monoclinic PtSe₆Sn₂ (C2/m); HSE06 hybrid DFT; calculated lowest direct band-gap energy E_dir 1.595 eV
orthorhombic Al₆Co₅Ir (Cmmm); HSE06 hybrid DFT; DOS near EF (about ±0.4 eV) 0.264 states/eV per atom
orthorhombic B₂Ni₃Sc (Imma), neutral Ni vacancy (4-fold site), 36-atom cell; SOGGA11; DOS near EF (about ±0.4 eV) 0.529 states/eV per atom
hexagonal BiC₂Y₄Zn (P-6m2); r2SCAN-L; DOS near EF (about ±0.4 eV) 0.592 states/eV per atom
orthorhombic Nb₁₄PtRu (Cmmm), neutral Nb vacancy (site 4 of 6), 32-atom cell; r2SCAN meta-GGA; DOS near EF (about ±0.4 eV) 0.989 states/eV per atom
Co₂Se₃, (0001)-oriented film, about 10 Å thick, with Fe for the outermost Co; OFR2; net magnetic moment μ 0.11 μB per atom
wurtzite-derived Mg₂N₃P, Ir-for-Mg substitution, 1 in 12; HSE06 hybrid DFT; unit cell dimension a 9.778 angstrom; cell length b 5.654 angstrom; cell length c 4.671 angstrom; mean distance between the dopant and its 4 nearest neighbours 2.173 angstrom; relative change in volume per atom 0.139 %
orthorhombic HRhS₂ (Pmn2₁), free-standing 2D crystal, 3 layers; rVV10; electron affinity χ 5.10 eV
monoclinic NbO₁₀Ta₃ (Cm), N-for-O substitution (site 8 of 8), 10% N; r2SCAN meta-GGA (remark: doubtful); largest on-site spin moment 0.541 Bohr magnetons
tetragonal AsCr₂ (P4/nmm), (100) surface plane, 7.0 Å film; r2SCAN meta-GGA; DOS near EF (about ±0.2 eV) 0.390 states/eV per atom; spin polarisation in the vicinity of the Fermi level 83.41 %; largest on-site spin moment 3.654 Bohr magnetons
monoclinic Pb₃SeTe₂ (C2/c), (010) surface plane, 6.7 Å film; HSE06 hybrid DFT; ionization potential 4.50 eV
cubic perovskite BaO₃Zr, neutral native O interstitial, 40-atom cell; HSE06 hybrid DFT; calculated largest energy gap near the Fermi level 4.474 eV; calculated HOMO-LUMO gap 4.474 eV; vs measured: undoped BaO3Zr (cubic perovskite, Pm-3m): band gap = 5.3 eV
Ga5AlN5As (P3), In substituting for Ga (site 3 of 3), 20% In; TASK; threshold energy for strong absorption (10 per micrometer) 4.055 eV; reflectivity at 589 nm 18.95 %; n(589 nm) 2.542; absorption index k at 589 nm 0.004; n(193 nm) 2.511; absorption index k at 193 nm 1.208
triclinic S₅Sc₅Se (P-1), (010) surface plane, 16.4 Å film; HSE12s (remark: doubtful: it includes the strain energy of another functional's geometry); E_surf 1.51 J m⁻²
cubic Au₃In₄ (I-43d), neutral In vacancy, 28-atom cell; r2SCAN+SOC (remark: doubtful); DOS near EF (about ±0.4 eV) 0.309 states/eV per atom
rhombohedral Al₄MnPt₂ (R-3m), (10-11) surface plane, 10.8 Å film; r2SCAN meta-GGA (remark: doubtful); E_surf 1.83 J m⁻²